| Formula | Space group | Method | Remark | Energy of mixing from LiGaO2 and LiAlO2 in the Pna21 structure [meV/atom] |
|---|---|---|---|---|
| Li4AlGa3O8 | P1 | r2SCAN+rVV10 | doubtful: it includes the strain energy of another functional's geometry | 1.831 |